Hg2Nb2O7 (Fd-3m) by r2SCAN+rVV10 -> crystal density 8.14 g cm⁻³, energy relative to competing phases -18 meV/atom, cohesive energy 5.23 eV per atom
Y3AsSe3 (Pm-3m) by r²SCAN -> crystal density 5.07 g cm⁻³, energy relative to competing phases 87 meV/atom, cohesive energy 5.26 eV per atom
Hf5Te4 (I4/m) by GGA-PBEsol -> crystal density 11.10 g cm⁻³, energy relative to competing phases -28 meV/atom, total DOS at the Fermi energy 0.58 per eV per atom
Ba5Sn4O13 (I4/mmm) by r²SCAN -> crystal density 6.97 g cm⁻³, energy relative to competing phases 0 meV/atom, cohesive energy 5.25 eV per atom
Tl4V2O7 (P-3m1) by r²SCAN -> crystal density 7.21 g cm⁻³, energy relative to competing phases -16 meV/atom, cohesive energy 4.76 eV per atom [experiment: Tl4V2O7 (phase not stated): density 8.21 g/cm³ (292 K)]
La2(CN2)3 (C2/m) by r²SCAN -> crystal density 4.00 g cm⁻³, energy relative to competing phases -335 meV/atom, cohesive energy 6.33 eV per atom
Cs2SiI6 (Fm-3m) by r²SCAN -> crystal density 4.50 g cm⁻³, energy relative to competing phases 73 meV/atom, cohesive energy 2.47 eV per atom
Sc3SbTe3 (I4132) by r2SCAN+rVV10 -> crystal density 5.34 g cm⁻³, energy relative to competing phases 8 meV/atom, cohesive energy 4.62 eV per atom, total DOS at the Fermi energy 0.06 per eV per atom